At the vdW-DF3-opt1 level, tetragonal AlHg2AgS4 (I-42m) (remark: doubtful) shows a m_h* (harmonic average over directions) of 1.081 mₑ.